formula; symmetry; system; functional; remark; result
MgSnO2; Pmm2; -; DSH; -; "calculated widest band gap in the vicinity of the Fermi level 2.332 eV; calculated gap between the highest occupied and lowest unoccupied levels 2.332 eV"
CrAuF6; R-3; neutral Cr monovacancy, 32-atom cell, from the pure elements; HSE06; doubtful: it includes the strain energy of another functional's geometry; formation energy E_f 11.13 eV
TiMn2Sb; Fm-3m; -; PET-OMat-S (machine-learned potential); -; "polycrystalline P-wave velocity 5.971 km s⁻¹; S-wave velocity of the polycrystalline material 3.253 km s⁻¹; Debye temperature from elastic constants 447.4 K"
RbScO2; I-42d; (110) surface, 10.5 Å film; vdW-DF; -; ionization potential (IP) 4.05 eV
NaAlI4; I-4; (100) surface, 17.8 Å film; PBEsol+D3(BJ); -; ionization potential (IP) 6.51 eV
Pt7Au2; P-31m; (0001)-oriented surface, 20.6 Å film; vdW-DF-C09; -; work function 5.93 eV
MgSb2F8; -; neutral F vacancy (site 3 of 3) in a sheet, 33-atom cell; r2SCAN+D3(BJ)-ATM; doubtful; ionization potential (IP) 4.99 eV
CsInBiH; P3m1; (11-20)-oriented surface, 4.8 Å film; HSE06; -; surface energy γ 0.28 J/m²
La3CoBi; R-3m; Ru substituting for Co, 1 in 7; optPBE-vdW; doubtful: it includes the strain energy of another functional's geometry; energy of substitution -0.13 eV
tetradymite-type Sb2SeTe2; -; Mo-on-Sb substitution, 1 in 14; r2SCAN+rVV10; -; "net magnetic moment of the simulation cell (spin only) 3 μ_B; maximum atom-resolved spin moment 2.235 μ_B"
CaMg14Zr; P4/mmm; neutral Mg monovacancy (site 2 of 5), 32-atom cell, from the pure elements; r²SCAN; -; formation energy E_f 0.95 eV
Ag2Sn; -; (100) film, about 7 Å thick, with Bi for the outermost Sn; HSE06; -; calculated E_gap 0.00 eV
LaAg2Sn; P63/mmc; (11-20) surface, 11.9 Å film; r²SCAN; -; electronic density of states near the Fermi level (within about 0.2 eV) 0.629 states/eV per atom
CaAlB3O7; Cmme; neutral B vacancy (site 1 of 2), 48-atom cell, from the pure elements; GGA-PBEsol; -; formation energy E_f 11.24 eV
CsRbIn2O2; Cm; -; LDA; -; "directionally averaged hole effective mass (harmonic mean) 0.950 m_0; G_H 15.76 GPa; Young's modulus (Voigt–Reuss–Hill average) 40.12 GPa; Voigt-Reuss-Hill Poisson ratio ν_VRH 0.273; polycrystalline P-wave velocity 3.044 km s⁻¹"
ScHf2N3; P-3m1; (10-10)-oriented surface, 8.2 Å film; r2SCAN+SOC; -; work function 4.15 eV